Computed values

With r2SCAN with half a core hole, we obtain for an O atom (neighbours Ga at 1.87 Å (which has 4 O), Ga at 1.90 Å (4 O), In at 2.23 Å (6 O)) in low-density non-crystalline InGaZnO4 (mass density 5.24 g/cm³) (undefected host, quenched structure no. 1, broadening width 1 eV, energies corrected to reproduce the experimental peak in ZnO) (remark: such values missed their lab check; a learned potential made the glass) a X-ray absorption onset E_onset at the O K edge (0.25 Mb criterion) of 532.52 eV, a centre of gravity of the oxygen K-edge X-ray absorption spectrum over 528–548 eV of 538.60 eV, an energy position of peak 1 of 3 in the O K-edge X-ray absorption near-edge structure of 535.5 eV, an O K-edge photoabsorption peak location (no. 2 of 3) of 540.7 eV and an energy of the 3rd of 3 absorption maxima at the oxygen K edge of 545.0 eV.